{"formula": "HfB", "sg": "#63", "xc": "r2SCAN+rVV10", "magnetic moment per atom [μB/atom]": 0.00}
{"formula": "PbTe2F10", "sg": "#115", "xc": "r2SCAN+rVV10", "mass per unit volume [g/cc]": 5.30, "formation energy ΔE_cp relative to the most competing phases [meV atom⁻¹]": 32, "cohesive energy [eV atom⁻¹]": 3.64}
{"formula": "PbLaBiO4", "sg": "I4mm", "xc": "r2SCAN", "atomic volume [Å3/atom]": 18.3}
{"formula": "WSF4", "sg": "#107", "xc": "r2SCAN+rVV10", "formation energy from the elements [eV atom⁻¹]": -2.31}
{"formula": "SrMgCd2", "sg": "#225", "xc": "r2SCAN", "atomic volume [Å3/atom]": 26.5}
{"formula": "Cs2Au2Cl5", "sg": "#2", "xc": "r2SCAN", "current spin polarization (I_maj − I_min)/(I_maj + I_min) [%]": 0.0, "ħω_p (minimum over directions) [eV]": 0.02, "largest principal component of the r2SCAN plasma frequency tensor [eV]": 3.63, "ρλ [10⁻¹⁶ Ω m²]": 114.0, "minimum ρλ over the transport axes [10⁻¹⁶ Ω m²]": 38.0, "root-mean-square Fermi speed ⟨v_F²⟩^(1/2) [10⁵ m/s]": 10.25}
{"formula": "ZnAuVO4", "sg": "#82", "xc": "r2SCAN", "magnetic moment per atom [μB/atom]": 0.00}
{"formula": "Li4Pd7Ge6", "sg": "Im-3m", "xc": "a learned potential, Reuss's bound at 300 K, on a structure that the potential relaxed and DFT didn't", "MLIP-predicted bulk modulus (Reuss average) at 300 K [GPa]": 106.1}
{"formula": "V4SiSb2", "sg": "#140", "xc": "r2SCAN+rVV10", "formation energy from the elements [eV atom⁻¹]": -0.41}
{"formula": "HfRuTe", "sg": "#216", "xc": "r2SCAN", "mass per unit volume [g/cc]": 11.02, "formation energy ΔE_cp relative to the most competing phases [meV atom⁻¹]": 65, "cohesive energy [eV atom⁻¹]": 5.70}
{"formula": "CaOs3B2", "sg": "P6/mmm", "xc": "r2SCAN", "atomic volume [Å3/atom]": 13.3}
{"formula": "KSbBr4", "sg": "#52", "xc": "r2SCAN", "ε_elec from r2SCAN": 3.89}
{"formula": "3R β-CuSCN", "xc": "DD-r2SCANH with spin-orbit coupling", "lowest direct band-to-band transition energy minus band gap in DD-r2SCANH [eV]": 0.41}
{"formula": "Li5MgSe", "sg": "P4/mmm", "xc": "r2SCAN", "atomic volume [Å3/atom]": 19.7}
{"formula": "Tl2SnCl6", "sg": "#225", "xc": "r2SCAN", "ε_elec from r2SCAN": 3.75}
{"formula": "LaCo2B2C", "sg": "#139", "xc": "r2SCAN", "formation energy from the elements [eV atom⁻¹]": -0.29}
{"formula": "TaO2I", "sg": "#63", "xc": "rev-vdW-DF2", "atomic volume [Å3/atom]": 19.2}
{"formula": "LuAuAl", "sg": "#189", "xc": "r2SCAN", "mass per unit volume [g/cc]": 11.14, "formation energy ΔE_cp relative to the most competing phases [meV atom⁻¹]": -81, "cohesive energy [eV atom⁻¹]": 4.61, "DOS at the Fermi level [per eV per atom]": 0.47}
{"formula": "Sc2CS", "sg": "#166", "xc": "r2SCAN+rVV10", "calculated band gap [eV]": 0.00}
{"formula": "CsAgSi2Cl6", "sg": "Fm-3m", "xc": "r2SCAN+rVV10", "atomic volume [Å3/atom]": 25.1}
{"formula": "Bi2Ti2Po2S3", "sg": "#187", "xc": "LDA", "magnetic moment per atom [μB/atom]": 0.00}
{"formula": "RaThTe4", "sg": "P21", "xc": "r2SCAN+rVV10", "magnetic moment per atom [μB/atom]": 0.00}
{"formula": "Ag3TaTe4", "sg": "#215", "xc": "r2SCAN", "atomic volume [Å3/atom]": 33.5}
{"formula": "Ba8Ti3SiS16", "sg": "#6", "xc": "HSE06", "calculated direct gap E_g^dir [eV]": 3.11}
{"formula": "Heusler LiRh2Si", "xc": "r2SCAN, from the Fermi surface", "average Drude plasma frequency [eV]": 6.74}
{"formula": "Pd3Tl2Te2", "sg": "#166", "xc": "PBEsol, quasi-harmonic to first order", "PBEsol coefficient of linear thermal expansion (CLTE) at 300 K, averaged over the three axes [ppm/K]": 20.0, "Grüneisen γ (PBEsol, 300 K)": 1.90}
{"formula": "AsTeCl", "sg": "#12", "xc": "r2SCAN+rVV10", "mass per unit volume [g/cc]": 4.92, "formation energy ΔE_cp relative to the most competing phases [meV atom⁻¹]": 33, "cohesive energy [eV atom⁻¹]": 2.67}
{"formula": "Li3La", "sg": "Cmcm", "xc": "r2SCAN", "mass per unit volume [g/cc]": 2.57, "formation energy ΔE_cp relative to the most competing phases [meV atom⁻¹]": 87, "cohesive energy [eV atom⁻¹]": 2.08, "DOS at the Fermi level [per eV per atom]": 0.74}
{"formula": "Bi2UO6", "sg": "#164", "xc": "r2SCAN, of the electrons alone, at long wavelengths", "birefringence δ": 0.028, "RI": 2.653}
{"formula": "Ir5PtBe4", "sg": "#123", "xc": "a learned potential, on a structure that the potential relaxed and DFT didn't", "mean atomic volume of the structure optimised with a machine-learned potential and not with DFT [Å3/atom]": 11.40, "formation energy from a machine-learning potential on its own relaxed structure without DFT relaxation [eV atom⁻¹]": -0.497, "machine-learned force field energy above the hull of competing phases (MLFF-optimised geometry, not optimised by DFT) [meV atom⁻¹]": 14}
{"formula": "Tl4SnS3", "sg": "#108", "xc": "r2SCAN+rVV10", "maximum electron or hole effective mass over all directions [m_0]": 0.69}
{"formula": "RbNa2B3O6", "sg": "#15", "xc": "r2SCAN", "formation energy from the elements [eV atom⁻¹]": -2.40}